Simulation summary

Formula & Symmetry & System & Functional & Remark & Result \\
\hline
non-crystalline TiO$_2$ with 4.1 surface OH groups per square nanometer & - & dimethylbis(methylcyclopentadienyl)hafnium adsorbed, simulation cell cross-section 1.46 nm² & transition-state theory on rev-vdW-DF2//r2SCAN+rVV10 & not checked against measurements; one patch of a glass that a learned potential made & molecular desorption activation energy from the local Arrhenius slope at 250 °C 0.93 eV; log10 of the rate constant for non-dissociative desorption in s⁻¹ at 150 °C 7.1; log10 of the rate constant for non-dissociative desorption in s⁻¹ at 250 °C 9.3; log10 of the rate constant for non-dissociative desorption in s⁻¹ at 350 °C 10.7; log10 of the rate constant for non-dissociative desorption in s⁻¹ at 450 °C 11.7 \\
pristine ruthenium (0001) substrate & - & C atom (in C9H15Pt; bonded to H, 2 C and Pt, and to Ru of the surface; C-C 1.46 to 1.48 Å, C-Pt 2.41 Å, C-surface Ru 2.32 Å; one of 2 alike) of the adsorbed product of the step Pt(MeCp)Me3 → C9H15Pt* + H* (Pt(MeCp)Me3 dissociates at a C-H bond of the ring's methyl), at a coverage of 0.99/nm² & PBEsol ΔSCF on r2SCAN+rVV10 geometries & not checked against measurements; the product may have lower forms & core-level C 1s binding-energy shift (relative to C bonded to H, 2 C and Pt in gaseous Pt(MeCp)Me3, 1.43, 1.43 and 2.33 Å from its heavy neighbours, after adding the adsorbate-free surface's work function) 0.16 eV \\
low-density a-InGaZnO$_4$ (ρ = 5.24 g/cm³) & - & O atom (bonded to 1 In and 2 Zn; 2.74 Å from the defect) at interstitial H (charge -1; as H on metal; nearest metals Ga at 1.6 Å, Zn at 1.7 Å, In at 3.3 Å, Ga at 3.4 Å and In at 3.4 Å) & LAK on r2SCAN geometries & such values missed their lab check; a learned potential made the glass; usually not the lowest form at this charge & ¹⁷O quadrupolar coupling constant C_Q 4.70 MHz \\
a-In-Zn-O (cation ratio In:Zn = 2:1) & - & In atom (bonded to 5 O; to 6 O without the defect; 2.66 Å from the defect) at an O vacancy (charge +2; the missing O was bonded to 1 In and 3 Zn; nearest metals Zn at 2.0 Å, Zn at 2.0 Å, Zn at 2.3 Å, In at 2.7 Å and In at 3.3 Å) & HSE06 on r2SCAN geometries & such values missed their lab check, which had only other elements; a learned potential made the glass & ¹¹⁵In C_Q -252 MHz \\
Ti(N(CH3)2)4 adsorbed on Si-terminated C49-TiSi2(021) (axes a < c < b) & - & - & rev-vdW-DF2 & - & ΔZPE_ads 0.18 eV; sum of net atomic Bader charges over the adsorbate -0.55 e; Δφ on adsorption at 1.9 nm² per adsorbate -1.23 eV; harmonic ν$_{max}$ of the adsorbate 3046 cm⁻¹ \\
a-InGaZnO (In:Ga:Zn = 5:1:6) & - & O atom (bonded to 1 In and 3 Zn; 3.87 Å from the defect) at interstitial H (charge +1; as a hydroxyl; nearest metals Zn at 2.4 Å, Zn at 2.4 Å, In at 2.5 Å, Zn at 2.8 Å and In at 2.9 Å) & HSE06 on r2SCAN geometries & such values missed their lab check; a learned potential made the glass & ¹⁷O quadrupolar coupling constant C_Q 1.55 MHz \\
the reaction 2 Co(iPr-dad)2(g) + 9 AlH3(N(CH3)3)(g) → Co2Al9(s) + 9 N(CH3)3(g) + 12 C2H4(g) + 8 HCN(g) + 35/2 H2(g) & - & iPr-dad: 1,4-diisopropyl-1,4-diazabutadiene & optB88-vdW//rev-vdW-DF2 & this method missed its lab check, putting depositions too far uphill & ΔE$_{el}$ for the reaction 19.47 eV; ΔG$_{rxn}$ (200 °C, each gas at 1 bar) -7.72 eV; ΔG$_{rxn}$ (300 °C, each gas at 1 bar) -12.74 eV; ΔG$_{rxn}$ (400 °C, each gas at 1 bar) -17.76 eV \\
unsupported 8-cation-layer ZrO$_2$ (210) slab cleaved from the antipolar Pbca phase & - & Miller indices referred to a 10.1 × 5.3 × 5.1 Å cell, clean surface & r2SCAN on r2SCAN+rVV10 geometries & not checked against measurements & surface energy per unit area (mean of both faces) 1.63 J m-2; E$_{rel}$ (reference: bulk monoclinic P21/c) 511.9 meV per cation; energy of the uncleaved crystal above the bulk monoclinic phase (space group P21/c) 39.8 meV per cation; magnitude of the vacuum-level offset between the two faces 0.00 eV \\
fluorosilicate glass (SiOF) with 7% F (modelled as Si36F8O68) & - & reaction Si-F + H2 → Si-H + HF of one molecule with one Si-F bond, mean over 3 typical bonds & rev-vdW-DF2 on r2SCAN+rVV10 geometries & barely checked against measurements; the glass is a bond-switching model; probably about 0.2 eV too low, to judge by coupled cluster on molecules & TS energy (relative to the isolated molecule and bare glass) 2.47 eV; E$_{act}$ with respect to the molecule's most favorable state next to the bond 2.58 eV \\
O vacancy near an interface of the HfO$_2$/SiO$_2$/Si(001) stack & - & within the amorphous SiO$_2$ layer adjoining the upper (001) silicon surface, at a distance of 0.1 Å from interface 1, 2 Si in the site's first shell & HSE06 & one site in one model & total spin moment in charge state 0 0.00 μ_B; closest Si–Si distance across the vacancy at charge 0 2.49 Å \\
gaseous AuMe(C2H4) & - & name: (ethylene)(methyl)gold & binary-encounter-Bethe (BEB) theory on Hartree-Fock orbitals with an ωB97M-V threshold & not checked against measurements; Hartree-Fock's electronic state may differ from DFT's & Maxwellian EII rate coefficient at kT_e = 2 eV 4.4e-16 m³/s; Maxwellian EII rate coefficient at kT_e = 3 eV 3.2e-15 m³/s; Maxwellian EII rate coefficient at kT_e = 5 eV 2e-14 m³/s; Maxwellian EII rate coefficient at kT_e = 10 eV 9.9e-14 m³/s \\
amorphous HfO2 with 6.7 OH per nm² & - & reaction O-H* + HfI4 → O-HfI3* + HI at a full inhibitor layer of acetylacetone (enol) (bound by Hacac + OH* → C5H7O2* + H2O; 3.3 per nm²), 1.19 nm² cell, gas at 10 Pa & transition-state theory on rev-vdW-DF2//r2SCAN+rVV10 & not checked against measurements; a surface atom is drawn up, over an unknown barrier; one patch of a glass that a learned potential made; with estimated vibrations & −k$_B$ d ln k$_{des}$/d(1/T) of the gaseous product at 250 °C 0.37 eV; base-10 logarithm of the product desorption rate constant in s⁻¹ at 250 °C 12.0 \\
amorphous In-Ga-Zn oxide (In:Ga:Zn = 3:1:1) & - & O atom (bonded to 3 In and 1 Zn; 3.14 Å from the defect) at an O vacancy (charge 0; the missing O was bonded to 2 In and 2 Zn; nearest metals In at 1.8 Å, Zn at 2.0 Å, Zn at 2.1 Å, In at 2.4 Å and Zn at 3.2 Å) & r²SCAN & not checked against measurements; a learned potential made the glass; with the core hole its sign may differ & initial-state O 1s core-level shift (CLS) from the mean O binding energy in the defect-free film -0.15 eV; ΔE$_B$(O 1s, initial state) with respect to the same site in the defect-free cell 0.11 eV \\
Li + Al system (two neutral atoms in free space) & - & lowest-energy electronic solution found, head-on encounter, energy as E$_{CM}$ & scalar-relativistic CCSD(T) & not checked against measurements & internuclear separation at closest approach for E = 1 eV 1.811 Å; internuclear separation at closest approach for E = 3 eV 1.537 Å; internuclear separation at closest approach for E = 10 eV 1.147 Å; internuclear separation at closest approach for E = 30 eV 0.832 Å; internuclear separation at closest approach for E = 100 eV 0.577 Å; internuclear separation at closest approach for E = 300 eV 0.3745 Å \\
Y,Gd-codoped polar orthorhombic (Pca2_1) Hf$_{0.5}$Zr$_{0.5}$O$_2$ with Y on 6.25% and Gd on 6.25% of the cation sites and compensating vacancies on 3.12% of the O sites & - & no applied stress, random alloy modelled by one Hf$_{14}$Zr$_{14}$Y$_2$Gd$_2$O$_{62}$ SQS, single-domain, axis convention: 1 the longest axis, 3 parallel to P on the fluorite-referenced branch & HSE06 & not checked against measurements & stiffness tensor element c$_{44}$ 76 GPa; stiffness tensor element c$_{55}$ 59 GPa; stiffness tensor element c$_{66}$ 97 GPa \\
HfO$_2$ (polar orthorhombic Pca2₁) doped with Pr on 6.25% of the cation sublattice and charge-balanced by vacancies on 1.56% of O sites & - & no applied stress, random alloy modelled by one Hf$_{30}$Pr$_2$O$_{63}$ SQS, single-domain, axis convention: 1 the longest axis, 3 parallel to P on the fluorite-referenced branch & PBEsol & not checked against measurements & stiffness tensor element c$_{44}$ 85 GPa; stiffness tensor element c$_{55}$ 79 GPa; stiffness tensor element c$_{66}$ 114 GPa \\
ZnO & P63mc & cleavage on the (10-10) plane, wurtzite structure, cut between atomic planes 1.87 Å apart, with Zn and O outermost on both sides & HSE06 on r2SCAN geometries & not checked against measurements & relaxed cleavage energy (sum over both faces, 1×1 cell) 1.996 J m-2 \\
the gas-phase dissociative ionization e⁻ + GaH2(NMe2) → GaH(NMe2) + H⁺ + 2 e⁻ & - & - & r2SCAN-D4//ωB97X-D3(BJ) & not checked against measurements & thermochemical threshold E$_{th}$(0 K) 16.97 eV \\
single W atom on freestanding 1H-WSe$_2$ monolayer with two adjacent Se column vacancies (four Se atoms missing) & - & - & r2SCAN+rVV10 & this method missed its lab check & binding energy at the most stable site, relative to the free atom (positive = bound) 6.23 eV; saddle-point energy for passing through, measured from the free-atom limit -5.10 eV; most favourable site energy per W atom relative to bulk W 2.13 eV; formation energy of the pass-through transition state, referenced to bulk W 3.26 eV; energy of the lowest-energy site referenced to the adatom on the pristine sheet -5.05 eV; ΔE$_{TS}$ for passing through the sheet (ref. adatom on pristine sheet) -3.92 eV \\
the sublimation Zr2(NMe2)8(s) → Zr2(NMe2)8(g) & - & molecular crystal, space group C2/c, 2 formula units per primitive cell, hypothetical packing copied from the Hf analogue & rev-vdW-DF2 & this method missed its lab check on differences between like compounds & zero-point energy change on sublimation -2.3 kJ mol⁻¹ \\
gaseous Ga(C5Me5)Me & - & name: methyl(pentamethylcyclopentadienyl)gallium & binary-encounter-Bethe (BEB) theory on Hartree-Fock orbitals with an ωB97M-V threshold & not checked against measurements & electron-impact total ionization cross section (TICS) at 50 eV 28.8 Å²; electron-impact total ionization cross section (TICS) at 70 eV 30.3 Å²; electron-impact total ionization cross section (TICS) at 100 eV 29.4 Å²; electron-impact total ionization cross section (TICS) at 200 eV 23.3 Å²; electron-impact total ionization cross section (TICS) at 500 eV 13.7 Å²; electron-impact total ionization cross section (TICS) at 1000 eV 8.39 Å² \\
a-Ga-Zn-O (cation ratio Ga:Zn = 1:2) & - & O atom (neighbours Ga at 1.82 Å (which has 3 O), Zn at 1.92 Å (4 O), Zn at 2.04 Å (5 O); 2.93 Å from the defect) at an O vacancy (charge +1; the missing O was bonded to 2 Ga and 2 Zn; nearest metals Zn at 1.7 Å, Ga at 1.8 Å, Ga at 2.2 Å, Zn at 2.9 Å and Ga at 3.6 Å) & LAK on r2SCAN geometries & not checked against measurements; a learned potential made the glass; this form is never the stable one in HSE06 & isotropic ¹⁷O hyperfine constant a$_{iso}$ -39.6 MHz; ¹⁷O hyperfine tensor eigenvalue closest to zero -26.2 MHz; intermediate-magnitude ¹⁷O A-tensor principal component -26.4 MHz; ¹⁷O hyperfine principal value (largest in magnitude) -66.3 MHz \\
S + Ag system (two neutral atoms in free space) & - & CM-frame energies, classical scattering off the repulsive wall of the lowest electronic state found & scalar-relativistic ωB97M-V & not checked against measurements & σ$_m$ at 100 eV 3.75 Å²; σ$_m$ at 300 eV 2.35 Å²; σ$_m$ at 1000 eV 1.25 Å²; σ$_m$ at 3000 eV 0.605 Å² \\
a-InGaZnO (In:Ga:Zn = 4:2:3) & - & In atom (bonded to 6 O at 2.05 to 2.48 Å), quenched structure 6, no defects & HSE06 on r2SCAN geometries & such values missed their lab check, which had only other elements; a learned potential made the glass & ¹¹⁵In C_Q -272 MHz \\